Simulation summary

monoclinic As2Se3 [P21/c], interstitial O by HSE06 => distance from the O atom to its nearest neighbour, Se (charge 0) 1.79 Å, distance from the O atom to its nearest neighbour, As (charge -2) 1.77 Å